Q: What does HSEsol give for substitutional Ga on the Si site complexed with substitutional Sc on the Si site (Ga(Si)–Sc(Si)) in 4H-carborundum (space group P63mc) (energetically preferred configuration in each charge state) (remark: the spin is unsure; not checked against measurements)?
A: The defect relaxation volume for q = 0 is 12.4 Å^3, the strain derivative of the formation energy in charge state 0 under tensile biaxial strain in the (001) plane is -403 meV/%, the dE_f/dε for uniaxial stress ∥ [100] (ε > 0 in tension, q = 0, min. over orientations) is -160 meV/% and the maximum ∂E_form/∂ε over orientations, uniaxial tension along [100] with lateral relaxation, charge state 0 is -157 meV/%.